Simulation summary

| Crystal | Symmetry | System | Method | Remark | Isotropic ⁹¹Zr hyperfine coupling a [MHz] |
|---|---|---|---|---|---|
| HfZrO4 | Pc | W on Hf's site, polar orthorhombic phase, Hf and Zr in alternate (001) planes, charge -2, spin 1, about C1 symmetry, nucleus: Zr with 7 O at 2.06 to 2.33 Å and 1 W at 2.87 Å, 2.87 Å from the atom with the most spin | PBEsol on HSE06 geometries | hardly checked against measurements for such a metal; this charge is never the stable one; the isotropic part is numerically unsure by about 3 MHz; the isotropic part lacks core polarization | 1.89 |
| m-ZrO2 | - | Nb atom occupying a Zr lattice site next to an O-site vacancy, charge -1, spin 1, on the O site with 4 Zr at a mean 2.21 Å, about C1 symmetry, nucleus: Zr with 6 O at 2.08 to 2.20 Å, 3.31 Å from the atom with the most spin | DD-PBE0 on HSE06 geometries | hardly checked against measurements for such a metal; the isotropic part is numerically unsure by about 3 MHz; the isotropic part lacks core polarization | 9.12 |